Simulation summary

At the DD-r2SCANH level, C5H10N2O5 (space group C2/c) (at 1.5 GPa) shows a calculated band gap Eg of 8.78 eV.

At the DD-r2SCANH level, monoclinic tetraphosphorus nonasulfide (P4S9) (space group P21/c) (uniaxial strain ∥ [100]: -1%) shows a calculated band gap Eg of 4.13 eV.

According to optB88-vdW, Ti2WMoC4 (space group C2/m) has a calculated band gap Eg of 0.00 eV.

According to GGA-PBEsol, tetragonal GaHgNi2 (space group P42/mmc) (using the Ir2HgGa cell parameters) has a calculated band gap Eg of 0.00 eV.

At the mBJ level, triclinic C8H10N2O6 (space group P1) (uniaxial strain ∥ [100]: +1.2%) shows a calculated band gap Eg of 4.02 eV.

According to LAK, hexagonal V2ScB6 (space group P6/mmm) (P6/mmm configuration, 50% heteroatomic pairs) has a calculated band gap Eg of 0.00 eV.

At the GW (G0W0@PBEsol) level, monoclinic C2H5N3O3 (space group Cc) shows a calculated band gap Eg of 5.96 eV.

According to TPSS, ZnZr (space group Pm-3m) (on the lattice of CuZr) has a calculated band gap Eg of 0.00 eV.

At the optB88-vdW level, C4H4O2 (space group P-1) (at 4 GPa) shows a calculated band gap Eg of 3.56 eV.

At the GGA-PBEsol level, monoclinic V6PdPtSi4 (space group Pm) (-3% axial strain along [010] at fixed cross-section) shows a calculated band gap Eg of 0.00 eV.

According to GGA-PBEsol, Pd5ZnBi (space group P4/mmm) has a calculated band gap Eg of 0.00 eV.

According to vdW-DF, monoclinic Ga3In5P4As4 (space group Cm) has a calculated band gap Eg of 0.36 eV.

At the HISS level, monoclinic Mn3CrP4 (space group Pm) shows a calculated band gap Eg of 0.00 eV.

At the GGA-PBEsol level, orthorhombic Hg4SeS3 (space group Cmmm) shows a calculated band gap Eg of 0.00 eV.

At the r2SCAN meta-GGA level, monoclinic NiFe3 (space group P2/m) (uniaxial strain ∥ [100]: +2%) shows a calculated band gap Eg of 0.00 eV.

According to HSE06 hybrid DFT, rhombohedral NbCr3Ag2S8 (space group R-3m) (parallel spins) has a calculated band gap Eg of 0.00 eV.

At the HSE06 hybrid DFT level, orthorhombic BeCd3S2Te2 (space group Pmm2) shows a calculated band gap Eg of 1.57 eV.

According to PBEsol+DMFT, tetragonal Ag3Ti2 (space group I4/mmm) has a calculated band gap Eg of 0.00 eV.

At the HSE06 hybrid DFT level, orthorhombic Ni6PdPt2Ru3 (space group Pmm2) (using the Fe3Pt2PdNi6 cell parameters) shows a calculated band gap Eg of 0.00 eV.

At the HSE06 hybrid DFT level, trigonal Al3SbAs2 (space group P-3m1) shows a calculated band gap Eg of 0.00 eV.

As measured, unstrained Cu2CdSnSe4 (tetragonal, I-42m) has a band gap of 0.96 eV. At the SOGGA level, stannite Cu2CdSnSe4 (space group I-42m) (+2.25% shear strain between [100] and [001]) shows a calculated band gap Eg of 0.00 eV.

According to HSE06 hybrid DFT, orthorhombic InAu2Ag6 (space group Immm) has a calculated band gap Eg of 0.00 eV.

At the HSE06 hybrid DFT level, rhombohedral Ga6InN7 (space group R3m) shows a calculated band gap Eg of 1.87 eV.

At the r2SCAN meta-GGA level, triclinic H3Se2 (space group P1) (at 3 gigapascals) shows a calculated band gap Eg of 2.29 eV.